reaction HfCpCl3* + H* → HfCl3* + CpH* on Hf/N-terminated HfN(100)
functional: optB88-vdW//rev-vdW-DF2
remark: this method puts whole depositions too far uphill
surface reaction energy ΔE, each adsorbate in its own cell: 1.02 eV

CH3CH2I* → CH3CHI* + H* on Ru(0001) with 2.9 trimethylenemethane units per nm² preadsorbed, 1.02 nm² cell, tmm: trimethylenemethane
functional: r2SCAN+rVV10//rev-vdW-DF2
remark: not checked against measurements
surface reaction energy ΔE, each adsorbate in its own cell: 0.04 eV

reaction Ir(EtCp)(cod)* + O* → Ir(cod)* + cyclo[C(CH2CH3)(O)CHCHCHCH]* on Ir(211), cod: 1,5-cyclooctadiene
functional: optB88-vdW//rev-vdW-DF2
remark: this method puts whole depositions too far uphill; an adsorbate's ring lies on the surface, and has nearly left its metal
surface reaction energy ΔE, each adsorbate in its own cell: -0.84 eV

reaction Al(C2H5)2* + NiCl2* → Al(C2H5)2Cl* + NiCl* on the Al-terminated NiAl(100) surface
functional: RPBE//rev-vdW-DF2
remark: this method puts whole depositions too far uphill
surface reaction energy ΔE, each adsorbate in its own cell: 0.13 eV